formula & system & theory & remark & transition level above valence band of amorphous InGaZnO4 (+3/+2) [eV] & transition level above valence band of amorphous InGaZnO4 (+3/+1) [eV] \\
\hline
an O vacancy with added H near the interface of amorphous Al2O3 on amorphous InGaZnO4 & 2.0 Å into the amorphous Al2O3 from interface 1 & HSE & one site in one model; one charge is only metastable; the passivant doesn't stay bonded at the defect; includes a wider rearrangement of the stack; its depth differs with its charge; this method missed its lab check & 4.72 & 3.30 \\